SevenNet-l3i5 (machine-learned potential) run on Hf2Ta3NbC6 (space group P-3m1) (remark: without LO-TO splitting) finished: top zone-centre optical mode = 686 1/cm
hybrid DFT (HSE06) run on ZrTiPd (space group P4/nmm), -0.8% biaxial strain in the (001) plane (remark: without LO-TO splitting) finished: top zone-centre optical mode = 304 1/cm